DFT results

1. YLu2F3Br6 (C2/m), -1% uniaxial strain along [001]: PET-OMAD-S+D3(BJ) (machine-learned potential) lowest optical phonon at the zone centre (negative if imaginary) 30.84 cm⁻¹